1. solid Cr(C13H19)2 (C13H19 has SMILES C=C(C)[CH-]C1=CCC2CC1C2(C)C), molecular crystal, space group P212121, 8 formula units per primitive cell: rev-vdW-DF2 (remark: this method missed its lab check on differences between like compounds; this functional's sublimation energies depend on the pseudopotentials) static sublimation energy (no vibrations) 134.4 kJ/mol, sublimation enthalpy at 298 K (estimated as the static energy minus 2RT) 129.4 kJ/mol, energy to separate the crystal into unrelaxed molecules 138.1 kJ/mol, energy change of a free molecule on relaxing from its shape in the crystal -3.7 kJ/mol
2. solid Al(C13H25N2)(C4H9)2 (C13H25N2 has SMILES CC(=CC(C)=NC(C)(C)C)[N-]C(C)(C)C, C4H9 has SMILES [CH2-]C(C)C), molecular crystal, space group P21/c, 4 formula units per primitive cell: r²SCAN+rVV10//rev-vdW-DF2 (remark: the same calculation in rev-vdW-DF2 missed its lab check on differences between like compounds) static sublimation energy (no vibrations) 138.6 kJ/mol, sublimation enthalpy at 298 K (estimated as the static energy minus 2RT) 133.6 kJ/mol
3. solid Zn(C13H22N)(Et) (C13H22N has SMILES Cc1c(C)c(CCN(C)C)[c-](C)c1C), molecular crystal, space group P21/c, 8 formula units per primitive cell: rev-vdW-DF2 (remark: this method missed its lab check on differences between like compounds; the molecule's bonding changes as it leaves the crystal; this functional's sublimation energies depend on the pseudopotentials) static sublimation energy (no vibrations) 117.4 kJ/mol, sublimation enthalpy at 298 K (estimated as the static energy minus 2RT) 112.4 kJ/mol, energy to separate the crystal into unrelaxed molecules 124.8 kJ/mol, energy change of a free molecule on relaxing from its shape in the crystal -7.4 kJ/mol
4. solid Mo(iPr-amd)(C5Me5)(C3H9NSi) (C3H9NSi has SMILES C[Si](C)(C)[N-2]), molecular crystal, space group P21/c, 8 formula units per primitive cell: PBE0-D4//rev-vdW-DF2 (remark: the same calculation in rev-vdW-DF2 missed its lab check on differences between like compounds) static sublimation energy (no vibrations) 115.2 kJ/mol, sublimation enthalpy at 298 K (estimated as the static energy minus 2RT) 110.2 kJ/mol, D4 dispersion part of the static sublimation energy 133.3 kJ/mol
5. Fe3(CO)9Te2(cr), molecular crystal, space group P-1, 2 formula units per primitive cell: r²SCAN-D4//rev-vdW-DF2 (remark: the same calculation in rev-vdW-DF2 missed its lab check on differences between like compounds) static sublimation energy (no vibrations) 117.9 kJ/mol, sublimation enthalpy at 298 K 113.7 kJ/mol, D4 dispersion part of the static sublimation energy 82.0 kJ/mol
6. solid Fe(C5H4Br)2 (C5H4Br has SMILES Brc1ccc[cH-]1), molecular crystal, space group P21, 2 formula units per primitive cell: r²SCAN-D4//rev-vdW-DF2 (remark: the same calculation in rev-vdW-DF2 missed its lab check on differences between like compounds) static sublimation energy (no vibrations) 87.6 kJ/mol, sublimation enthalpy at 298 K 83.1 kJ/mol, D4 dispersion part of the static sublimation energy 54.7 kJ/mol
7. solid Co(C13H24N2)(CH2SiMe3)2 (C13H24N2 has SMILES Cc1c(C)[n+](C(C)(C)C)[c-]n1C(C)(C)C, CH2SiMe3 has SMILES C[Si](C)(C)[CH2-]), molecular crystal, space group P21/c, 4 formula units per primitive cell: r²SCAN-D4//rev-vdW-DF2 (remark: the same calculation in rev-vdW-DF2 missed its lab check on differences between like compounds) static sublimation energy (no vibrations) 142.9 kJ/mol, sublimation enthalpy at 298 K (estimated as the static energy minus 2RT) 138.0 kJ/mol, D4 dispersion part of the static sublimation energy 96.5 kJ/mol
8. solid Ga(C13H30N3S)(Me)2 (C13H30N3S has SMILES CC(C)(C)N=S(C)(=NC(C)(C)C)[N-]C(C)(C)C), molecular crystal, space group P21/c, 8 formula units per primitive cell, hypothetical packing copied from the Al analogue, an ordered model of a disordered crystal: rev-vdW-DF2 (remark: this method missed its lab check on differences between like compounds; this functional's sublimation energies depend on the pseudopotentials) static sublimation energy (no vibrations) 110.2 kJ/mol, sublimation enthalpy at 298 K (estimated as the static energy minus 2RT) 105.3 kJ/mol, energy to separate the crystal into unrelaxed molecules 114.7 kJ/mol, energy change of a free molecule on relaxing from its shape in the crystal -4.5 kJ/mol